We ran r2SCAN+D3(BJ) on the point defect Ga_Zn in a sheet of ZnIn2Se4 (zinc indium selenide) (1 out of 4) (remark: doubtful: it includes the strain energy of another functional's geometry) and found that its substitution energy is -0.35 eV.

We ran PBEsol on the point defect Ni_Mo in Cr3Si-type trimolybdenum silicide (1 out of 24) and found that its substitution energy is 1.23 eV.

We ran r2SCAN on the point defect S_C in TiTaAlC (#187) (1 out of 8) and found that its substitution energy is 1.32 eV.

When the point defect Be_Ge (site 2 of 2) in Ge3N4 (germanium nitride) (#159) (1 out of 12) is calculated with r2SCAN+D3(BJ)-ATM, the substitution energy is 1.62 eV.

When the point defect Fe_Rh (site 1 of 2) in NbRh (#51) (1 out of 12) is calculated with r2SCAN+rVV10, the substitution energy is 1.77 eV.

We ran r2SCAN on the point defect Au_Pd in Cu3Au-type PdCu3 (1 out of 8) and found that its substitution energy is 0.10 eV.

When the point defect Ge_Al in BaCuZnAl (#160) (1 out of 8) is calculated with N12 (remark: doubtful: it includes the strain energy of another functional's geometry), the substitution energy is -0.23 eV.

When the point defect P_S in Sc3Te2S2 (#2) (1 out of 10) is calculated with PET-MAD-S 1.6 (machine-learned potential), the substitution energy is 0.98 eV.

When the point defect Si_Sn (site 5 of 5) in Sn5Ge8C (#8) (1 out of 15) is calculated with r2SCAN, the substitution energy is -0.20 eV.

When the point defect Hf_Sc (site 2 of 3) in Sc5Ir3 (#2) (1 out of 20) is calculated with r2SCAN+SOC (remark: doubtful: it includes the strain energy of another functional's geometry), the substitution energy is 0.17 eV.

We ran HSE06 on Ge substituting for In in Li2InGaS4 (I-4) (1 in 4) (remark: doubtful: it includes the strain energy of another functional's geometry) and found that its substitution energy is 2.12 eV.

We ran PBEsol on the point defect Bi_Hf in c-hafnium(IV) nitride (1 out of 12) and found that its substitution energy is 7.88 eV.